First-principles data

compound & symmetry & system & method & surface energy per unit area [J/m2] \\
\hline
(010) As3SbSn2Zn2 surface & C2, no. 5 & - & r²SCAN+rVV10 & 0.8 \\
VCr2C2 & Cmcm & (011) surface, no spin & r²SCAN+rVV10 & 3.1 \\
(115) Ge3Ti2Zn surface & Amm2, no. 38 & - & DFT (r2SCAN) & 1.3 \\
(01-11) Cu17Sc2 surface & R-3m, no. 166 & - & DFT (r2SCAN) & 1.6 \\
BeZnGe2As4 & I-4 & (101) surface & DFT (r2SCAN) & 0.8 \\
(110) AlF3 surface & Cmcm, no. 63 & - & DFT (r2SCAN) & 0.7 \\
(100) Pt7Ti3 surface & C2/m, no. 12 & - & DFT (r2SCAN) & 2.0 \\
(011) Ag2CdGeS4 surface & Pc, no. 7 & - & r²SCAN+rVV10 & 0.4 \\
TlSc4Se3 & Cmmm & (010) surface & DFT (r2SCAN) & 0.6 \\
(111) GeSi2V5 surface & I4/mcm, no. 140 & - & DFT-PBEsol & 2.7 \\
(001) HfO6Ti2 surface & C2/m, no. 12 & - & r²SCAN+rVV10 & 1.2 \\
(11-22) Ga3Sb3Zr10 surface & P-62m, no. 189 & - & DFT (r2SCAN) & 1.6 \\